First-principles data

Crystal & Space group & Method & Total magnetic moment per atom [Bohr magnetons per atom] \\
\hline
thallium lead lanthanum fluoride TlPbLaF₆ & Cmcm, no. 63 & r2SCAN & 0.00 \\
K₂Si₄O₉ & C2, no. 5 & r2SCAN & 0.00 \\